Simulation summary

rVV10 predicts that monoclinic Sn₂H₂Cl₄ (P2₁/c, #14) (at 2 GPa) has a directional harmonic mean hole mass ⟨1/m_h*⟩⁻¹ of 1.284 m₀.
AM05+U predicts that trigonal K₂BaMnV₂O₈ (P3̄m1, #164) (under biaxial strain of +2% in the (112̄0) plane) (remark: doubtful) has a directional harmonic mean hole mass ⟨1/m_h*⟩⁻¹ of 4.299 m₀.
MS-PBEl predicts that monoclinic Hf₂Sn₃S₁₀ (C2/m, #12) has a directional harmonic mean hole mass ⟨1/m_h*⟩⁻¹ of 0.811 m₀.
PBEsol predicts that orthorhombic Sn₂MgO₃ (Pmn2₁, #31) has a directional harmonic mean hole mass ⟨1/m_h*⟩⁻¹ of 0.458 m₀ and a median ħω of optical transitions of 3.412 eV.